sodium calcium lanthanum bromide NaCaLaBr6 in P3
functional: PBEsol
shear modulus (Hill average): 15.14 GPa
Young's modulus (Hill average): 39.75 GPa
elastic constant C11: 51.64 GPa
elastic constant C12: 23.04 GPa
elastic constant C13: 30.26 GPa

BaCuO6I in P-31c
functional: SevenNet-l3i5 (machine-learned potential)
shear modulus (Hill average): 34.09 GPa
Young's modulus (Hill average): 89.57 GPa
highest zone-centre vibration of the computed cell: 635.7 cm⁻¹
energy relative to the P312 order: -0.066 meV/atom
Poisson's ratio (Hill average): 0.314
longitudinal speed of sound in a polycrystal: 4.970 km/s

intermetallic Nb2RuCu3 in P63/mmc
functional: PET-OMat-S (machine-learned potential)
shear modulus (Hill average): 58.95 GPa
Young's modulus (Hill average): 159.7 GPa
elastic constant C11: 275.1 GPa
elastic constant C12: 193.2 GPa
elastic constant C13: 109.2 GPa
elastic constant C33: 286.3 GPa

hafnium tin oxide HfSn2O6 in P-31m
functional: r2SCAN
shear modulus (Hill average): 108.9 GPa
Young's modulus (Hill average): 278.7 GPa
elastic constant C11: 373.0 GPa
elastic constant C12: 164.0 GPa
elastic constant C13: 152.5 GPa

RbAgRuCl6 in P312
functional: MACE-MPA-0 (machine-learned potential)
shear modulus (Hill average): 3.77 GPa
Young's modulus (Hill average): 10.14 GPa
elastic constant C11: 22.05 GPa
elastic constant C12: 13.75 GPa
elastic constant C13: 6.99 GPa
elastic constant C33: 10.64 GPa

BaFeSeO6 in P312
functional: PBEsol
shear modulus (Hill average): 47.85 GPa
Young's modulus (Hill average): 125.4 GPa
elastic constant C11: 227.4 GPa
elastic constant C12: 101.8 GPa
elastic constant C13: 59.18 GPa
elastic constant C33: 140.6 GPa

NaMg2InSe4 in Ama2
functional: PET-MAD-S 1.6+D3(BJ) (machine-learned potential)
shear modulus (Hill average): 12.27 GPa
Young's modulus (Hill average): 33.44 GPa
highest zone-centre vibration of the computed cell: 324.7 cm⁻¹
energy relative to the I-42m order: 17.87 meV/atom
Poisson's ratio (Hill average): 0.363
longitudinal speed of sound in a polycrystal: 3.892 km/s

intermetallic CaScAl4 in Pmma
functional: SevenNet-l3i5 (machine-learned potential)
shear modulus (Hill average): 32.38 GPa
Young's modulus (Hill average): 83.39 GPa
Poisson's ratio (Hill average): 0.288
longitudinal speed of sound in a polycrystal: 6.339 km/s
transverse speed of sound in a polycrystal: 3.462 km/s
elastic Debye temperature: 425.1 K

zinc tin mercury sulfide Zn3SnHg2S6 in P1
functional: PBEsol
shear modulus (Hill average): 10.51 GPa
Young's modulus (Hill average): 29.81 GPa
Poisson's ratio (Hill average): 0.418
longitudinal speed of sound in a polycrystal: 3.696 km/s
transverse speed of sound in a polycrystal: 1.385 km/s

gold indium antimonide Au4In3Sb in Cmmm
functional: PET-OMat-S (machine-learned potential)
shear modulus (Hill average): 12.18 GPa
Young's modulus (Hill average): 34.48 GPa
Poisson's ratio (Hill average): 0.416
longitudinal speed of sound in a polycrystal: 2.776 km/s
transverse speed of sound in a polycrystal: 1.053 km/s
elastic Debye temperature: 123.8 K

In3SiSn4 in Cmmm
functional: PET-OMAD-S (machine-learned potential)
remark: doubtful
shear modulus (Hill average): 8.48 GPa
Young's modulus (Hill average): 24.06 GPa
Poisson's ratio (Hill average): 0.419
longitudinal speed of sound in a polycrystal: 2.925 km/s
transverse speed of sound in a polycrystal: 1.090 km/s
elastic Debye temperature: 126.6 K

hafnium germanide Hf3Ge4 in Cmcm
functional: MACE-MPA-0 (machine-learned potential)
shear modulus (Hill average): 69.90 GPa
Young's modulus (Hill average): 177.0 GPa
Poisson's ratio (Hill average): 0.266
longitudinal speed of sound in a polycrystal: 4.523 km/s
transverse speed of sound in a polycrystal: 2.553 km/s
elastic Debye temperature: 321.0 K

ordered RhIn0.2Al0.8 in P4/mmm
functional: PET-OMAD-S (machine-learned potential)
shear modulus (Hill average): 87.37 GPa
Young's modulus (Hill average): 225.8 GPa
elastic constant C11: 305.4 GPa
elastic constant C12: 108.1 GPa
elastic constant C13: 139.3 GPa
elastic constant C33: 245.4 GPa

hafnium vanadium tungsten oxide HfV2WO10 in P4
functional: PET-MAD-S 1.6 (machine-learned potential)
shear modulus (Hill average): 53.18 GPa
Young's modulus (Hill average): 129.3 GPa
elastic constant C11: 195.2 GPa
elastic constant C12: -5.20 GPa
elastic constant C13: 29.74 GPa
elastic constant C33: 183.6 GPa

strontium magnesium tin antimonide Sr4Mg4SnSb3 in Pm
functional: PET-OMAD-S (machine-learned potential)
shear modulus (Hill average): 19.04 GPa
Young's modulus (Hill average): 48.31 GPa
Poisson's ratio (Hill average): 0.269
longitudinal speed of sound in a polycrystal: 3.668 km/s
transverse speed of sound in a polycrystal: 2.062 km/s
elastic Debye temperature: 222.9 K

Mg2HgCdSe4 in P31m
functional: PET-OMat-S+D3(BJ) (machine-learned potential)
shear modulus (Hill average): 14.44 GPa
Young's modulus (Hill average): 39.43 GPa
highest zone-centre vibration of the computed cell: 306.7 cm⁻¹
energy relative to the P3m1 order: 0.457 meV/atom
Poisson's ratio (Hill average): 0.365
longitudinal speed of sound in a polycrystal: 3.646 km/s

iron cobalt palladium boride Fe4Co3PdB4 in Amm2
functional: PET-OMat-S (machine-learned potential)
shear modulus (Hill average): 99.14 GPa
Young's modulus (Hill average): 259.1 GPa
Poisson's ratio (Hill average): 0.306
longitudinal speed of sound in a polycrystal: 6.596 km/s
transverse speed of sound in a polycrystal: 3.484 km/s
elastic Debye temperature: 551.1 K

MgZrSi2O7 in C2
functional: MACE-MPA-0 (machine-learned potential)
shear modulus (Hill average): 62.42 GPa
Young's modulus (Hill average): 160.5 GPa
Poisson's ratio (Hill average): 0.285
longitudinal speed of sound in a polycrystal: 7.613 km/s
transverse speed of sound in a polycrystal: 4.172 km/s
elastic Debye temperature: 605.9 K

intermetallic TaIrCu4 in F-43m
functional: HSE06
shear modulus (Hill average): 91.03 GPa
Young's modulus (Hill average): 240.0 GPa
elastic constant C11: 369.6 GPa
elastic constant C12: 145.0 GPa
elastic constant C44: 79.09 GPa
Poisson's ratio (Hill average): 0.318

intermetallic Fe4Ni in I4/m
functional: SevenNet-l3i5 (machine-learned potential)
shear modulus (Hill average): 49.30 GPa
Young's modulus (Hill average): 128.8 GPa
elastic constant C11: 173.2 GPa
elastic constant C12: 43.46 GPa
elastic constant C13: 103.3 GPa
elastic constant C33: 181.0 GPa

intermetallic Ti8Fe3Ag in P4/mmm
functional: PET-OMat-S (machine-learned potential)
shear modulus (Hill average): 60.65 GPa
Young's modulus (Hill average): 158.0 GPa
elastic constant C11: 259.1 GPa
elastic constant C12: 59.79 GPa
elastic constant C13: 91.63 GPa
elastic constant C33: 196.9 GPa

Ga8AsP3Sb4 in C2
functional: PET-OMAD-S (machine-learned potential)
shear modulus (Hill average): 36.14 GPa
Young's modulus (Hill average): 90.69 GPa
Poisson's ratio (Hill average): 0.255
Vickers hardness (empirical estimate): 5.457 GPa
longitudinal speed of sound in a polycrystal: 4.594 km/s
transverse speed of sound in a polycrystal: 2.635 km/s

MgScIr4 in F-43m
functional: MACE-MPA-0 (machine-learned potential)
shear modulus (Hill average): 66.81 GPa
Young's modulus (Hill average): 180.4 GPa
elastic constant C11: 271.8 GPa
elastic constant C12: 165.1 GPa
elastic constant C44: 77.66 GPa
Poisson's ratio (Hill average): 0.350

ZrNbCoSi2 in I-4m2
functional: SevenNet-l3i5 (machine-learned potential)
shear modulus (Hill average): 48.04 GPa
Young's modulus (Hill average): 131.1 GPa
elastic constant C11: 196.8 GPa
elastic constant C12: 163.7 GPa
elastic constant C13: 118.0 GPa
elastic constant C33: 256.1 GPa